DFT results

## Co<sub>4</sub>TiZrSi<sub>4</sub> (C2/m, #12)
PBEsol results
mass per unit volume: 6.277 g/cm³
mean NN distance: 2.328 Å
cell length a: 10.27 Å
unit cell dimension b: 3.669 Å
lattice parameter c: 7.320 Å
β (conventional cell): 110.8 °

## ErNbMo<sub>4</sub> (F-43m, #216), ε_[110] = -1%, uniaxial
PBEsol results
mass per unit volume: 10.10 g/cm³
mean NN distance: 2.792 Å
shortest Nb–neighbor distance in the first coordination shell: 3.092 Å
d<sub>max</sub> from Nb to its first coordination shell: 3.265 Å
average lateral strain: 0.461 %

## TiV (Pmmn, #59)
PBEsol results
mass per unit volume: 5.578 g/cm³
mean NN distance: 2.572 Å
cell length a: 2.572 Å
unit cell dimension b: 4.502 Å
lattice parameter c: 5.081 Å
average distance from the V site to its 12 nearest neighbors: 2.764 Å

## epsilon-Co (P4<sub>1</sub>32, #213)
PBEsol results
mass per unit volume: 9.265 g/cm³
mean NN distance: 2.338 Å
cell length a: 5.956 Å
average distance from the Co site to its 12 nearest neighbors: 2.462 Å
measured: a = 6.097 Å (ε (β-Mn type)); Co (hcp, P63/mmc): density = 8.8 g/cm³ (298 K)

## Na<sub>2</sub>Mn<sub>3</sub>P<sub>2</sub>Cl<sub>2</sub> (C2/c, #15)
PBEsol results
mass per unit volume: 3.568 g/cm³
mean NN distance: 2.454 Å
cell length a: 5.553 Å
unit cell dimension b: 24.57 Å
lattice parameter c: 5.406 Å
β (conventional cell): 119.9 °

## RuMn<sub>3</sub>Se<sub>8</sub> (R-3, #148)
PBEsol results
mass per unit volume: 7.536 g/cm³
mean NN distance: 2.402 Å
cell length a: 8.235 Å
lattice parameter c: 10.10 Å
average distance from the Se site to its 4 nearest neighbors: 2.448 Å

## Ti<sub>2</sub>SeTe<sub>3</sub> (P3m1, #156)
rev-vdW-DF2 results
mass per unit volume: 5.928 g/cm³
mean NN distance: 2.717 Å
cell length a: 3.668 Å
lattice parameter c: 13.40 Å
average distance from the Ti site to its 6 nearest neighbors: 2.738 Å

## Ga<sub>2</sub>AlSb<sub>3</sub> (Cm, #8)
PBEsol results
mass per unit volume: 5.101 g/cm³
mean NN distance: 2.651 Å
cell length a: 18.88 Å
unit cell dimension b: 4.341 Å
lattice parameter c: 8.679 Å
β (conventional cell): 103.3 °

## Pb<sub>2</sub>MgSeTe<sub>2</sub> (I4mm, #107)
r²SCAN results
mass per unit volume: 7.027 g/cm³
mean NN distance: 2.947 Å
cell length a: 4.437 Å
lattice parameter c: 18.55 Å
average distance from the Mg site to its 6 nearest neighbors: 3.043 Å

## ZnSnS2 (Imma)
rev-vdW-DF2 results
mass per unit volume: 4.265 g/cm³
mean NN distance: 2.496 Å
cell length a: 6.873 Å
unit cell dimension b: 6.890 Å
lattice parameter c: 8.163 Å
average distance from the S site to its 4 nearest neighbors: 2.579 Å

## Co<sub>3</sub>NiSi<sub>8</sub> (Pm-3m, #221), ε_[110] = -1%, uniaxial
r²SCAN results
mass per unit volume: 5.085 g/cm³
mean NN distance: 2.296 Å
shortest Co–neighbor distance in the first coordination shell: 2.293 Å
d<sub>max</sub> from Co to its first coordination shell: 2.300 Å
average lateral strain: 0.345 %

## FeSi-type CoSi, under biaxial strain of -1% in the (001) plane
PBEsol results
mass per unit volume: 6.933 g/cm³
mean NN distance: 2.290 Å
shortest Co–neighbor distance in the first coordination shell: 2.290 Å
d<sub>max</sub> from Co to its first coordination shell: 2.704 Å
ε<sub>zz</sub> (z normal to the (001) plane): 0.815 %
measured: unstrained CoSi (P213): density = 6.56 g/cm³ (300 K)